DFT results

Formula; Symmetry; Case; Theory; Remark; vF (Fermi-surface average) [×10⁵ m/s]
LaAuSb; P6₃/mmc, No. 194; after r2SCAN structural relaxation; LAK; "without dispersion, so weakly bound layers or chains may lie too far apart; its Fermi surface is small, so slight doping could change this greatly"; 4.57
Mg₃Co₂Ga₇; C2/c, No. 15; r2SCAN-optimized geometry with lattice parameters a < c < b; LAK; -; 4.37
Ca2Rh5B4; Fmmm; r2SCAN structure, axes a < b < c; DFT-r2SCAN; -; 4.53
Y₂Ir₃Si₅; Ibam, No. 72; r²SCAN meta-GGA geometry, axes labelled b, a, c from longest to shortest; DFT-HSE06; -; 4.39
Lu₅Sn₃; P6₃/mcm, No. 193; after r2SCAN structural relaxation; DFT-HSE06; -; 3.56
Zr₂Al; I4/mcm, No. 140; after r2SCAN structural relaxation; DFT-PBEsol; -; 3.38
Rh2As; Fm-3m; r2SCAN structure; DFT-PBEsol; -; 8.06
cobalt monoboride (CoB); Pnma, No. 62; r2SCAN-relaxed structure, b < c < a; LAK; it has a gap, or nearly one, in some functional, so may be no metal; 1.35
fluorite-type niobium dihydride; -; after r2SCAN structural relaxation; r2SCAN + SOC; -; 6.04
La₃Ir₂; R3̄, No. 148; after r2SCAN structural relaxation; LAK; the structure isn't fully relaxed; 2.68
LiIrB; Fddd, No. 70; r2SCAN-relaxed structure, a < b < c; DFT-PBEsol; -; 4.91
LaIr₂; Fd3̄m, No. 227; after r2SCAN structural relaxation; DFT-r2SCAN; -; 4.08
Ca3Au4; R-3; r2SCAN structure; r2SCAN + SOC; -; 4.92
Lu₂Ni₂In; Cmmm, No. 65; r²SCAN meta-GGA geometry, axes labelled b, a, c from longest to shortest; DFT-HSE06; -; 7.48
MgZr₂; R3̄m, No. 166; after r2SCAN structural relaxation; DFT-PBEsol; -; 4.47
Ti3Rh2In3; P-62m; r2SCAN structure; DFT-HSE06; -; 4.29
La2B3Cl; P-6m2; r2SCAN structure; r2SCAN + SOC; -; 2.41
Sc₃MgRu₂; P4/mmm, No. 123; after r2SCAN structural relaxation; r2SCAN + SOC; -; 5.43
Heusler ScPt₂In; -; after r2SCAN structural relaxation; r2SCAN + SOC; the lattice has imaginary phonons at 295 K in one or more functionals; 7.76
Pt2B; P63/mmc; r2SCAN structure; DFT-HSE06; the lattice has imaginary phonons at 295 K in one or more functionals; 7.37
Zr₅ZnSb₃; P6₃/mcm, No. 193; after r2SCAN structural relaxation; LAK; -; 3.89
RhHg2; P4/mmm; r2SCAN structure; DFT-r2SCAN; -; 8.92
L21 Cu₂HfAl; -; after r2SCAN structural relaxation; r2SCAN + SOC; -; 8.15
La₇Ni₁₆; I4̄2m, No. 121; after r2SCAN structural relaxation; DFT-PBEsol; -; 1.81
CaHg₃; P6₃/mmc, No. 194; after r2SCAN structural relaxation; r2SCAN + SOC; -; 8.08
K2Au3; Immm; r2SCAN structure, axes a < b < c; r2SCAN + SOC; -; 9.77
MoSn₂; P6₂22, No. 180; after r2SCAN structural relaxation; LAK; -; 3.98
TlBi₂; P6/mmm, No. 191; after r2SCAN structural relaxation; LAK; "without dispersion, so weakly bound layers or chains may lie too far apart; the lattice has imaginary phonons at 295 K in one or more functionals"; 12.7
β-LuAlB₄; -; r²SCAN meta-GGA geometry, axes labelled b, a, c from longest to shortest; r2SCAN + SOC; -; 8.51
nickel monophosphide (NiP); Pbca, No. 61; r2SCAN-optimized geometry with lattice parameters a < c < b; DFT-PBEsol; -; 3.42
Pu2C3-type lanthanum sesquicarbide; -; after r2SCAN structural relaxation; LAK; -; 1.71
SrIn₄; I4/mmm, No. 139; after r2SCAN structural relaxation; DFT-HSE06; -; 11.2